Computed values

GeRuS (Pmn21) by r2SCAN → phonon cut-off frequency ν_max 413 cm⁻¹, phonon band center 243 cm⁻¹, Debye temperature from the mean phonon frequency 467 K, largest phonon DOS gap 11 cm⁻¹, ZPE 45.3 meV/atom, heat capacity per unit mass at constant volume and 298 K 0.321 J g⁻¹ K⁻¹
AuScO2 (R-3m) by r2SCAN → phonon cut-off frequency ν_max 696 cm⁻¹, zone-center wavenumber νLO of the highest longitudinal mode 696 cm⁻¹, phonon band center 311 cm⁻¹, Debye temperature from the mean phonon frequency 597 K, largest phonon DOS gap 13 cm⁻¹, ZPE 57.9 meV/atom
Sr5SnTe6 (C2/m) by r²SCAN+rVV10 → phonon cut-off frequency ν_max 165 cm⁻¹, zone-center wavenumber νLO of the highest longitudinal mode 165 cm⁻¹, phonon band center 94 cm⁻¹, Debye temperature from the mean phonon frequency 180 K, largest phonon DOS gap 0 cm⁻¹, ZPE 17.5 meV/atom
Sn3SeS2 (P-3m1) by r²SCAN+rVV10 (remark: may be too low, without LO-TO splitting) → phonon cut-off frequency ν_max 234 cm⁻¹
BiInTeO6 (P-31c) by r2SCAN → phonon cut-off frequency ν_max 689 cm⁻¹, phonon band center 342 cm⁻¹, Debye temperature from the mean phonon frequency 657 K, largest phonon DOS gap 14 cm⁻¹, ZPE 63.7 meV/atom, heat capacity per unit mass at constant volume and 298 K 0.317 J g⁻¹ K⁻¹
monoclinic Pt3Si by r2SCAN → phonon cut-off frequency ν_max 411 cm⁻¹, phonon band center 161 cm⁻¹, Debye temperature from the mean phonon frequency 309 K, largest phonon DOS gap 99 cm⁻¹, ZPE 30.0 meV/atom, heat capacity per unit mass at constant volume and 298 K 0.152 J g⁻¹ K⁻¹
SrCuSb (P63/mmc) by r²SCAN+rVV10 (remark: may be too low, without LO-TO splitting) → phonon cut-off frequency ν_max 196 cm⁻¹
La3AgSnS7 (P63) by r2SCAN → phonon cut-off frequency ν_max 400 cm⁻¹, zone-center wavenumber νLO of the highest longitudinal mode 400 cm⁻¹, phonon band center 177 cm⁻¹, Debye temperature from the mean phonon frequency 340 K, largest phonon DOS gap 53 cm⁻¹, ZPE 33.0 meV/atom